Computed values

[r2SCAN+U] CoSnF4 (P-1): electron DOS effective mass = 16 m₀, effective DOS Nc (T = 300 K) = 1.7e+21 cm^-3, energy offset of the next same-spin conduction band = 0.00 eV, hole mass = 2.7 m₀, valence-band density-of-states effective mass = 3.0 m₀, effective density of states at the valence band edge at room temperature = 1.3e+20 cm^-3
[DFT (r2SCAN)] Sc4BSe3 (#65): 3d-projected local density of states at the Fermi level per eV per scandium atom = 0.47, 2p-projected local density of states at the Fermi level per eV per boron atom = 0.10, 4p-projected local density of states at the Fermi level per eV per selenium atom = 0.045
[hybrid DFT (HSE06)] CsYCdCl6 (P312): calculated smallest valence-to-conduction band separation at the same k-point = 5.67 eV, calculated energy gap including spin-orbit interaction = 5.65 eV
[DFT (r2SCAN)] SrHfSi2O7 (#14): shear modulus = 57.5 GPa, Young's modulus of elasticity = 147 GPa, Poisson's ratio = 0.28, density = 4.95 g/cc, bulk modulus of elasticity = 109 GPa, AU = 0.75